Crystal, Symmetry, Method, V/N [Å3/atom]
Cd1 Pb1 Se2 Sn2 Te2, "Pmmm, No. 47", PET-OMat-S (machine-learned potential), 30.0